HSE06 run on La6Gd2O11 (space group P63/mmc) finished: calculated VBM–CBM gap = 0.89 eV
r2SCAN run on CaNdNi6 (space group R3m) (remark: 4f moments left out; the magnetic order is undecided) finished: magnetic moment per atom = 0.19 μ_B/atom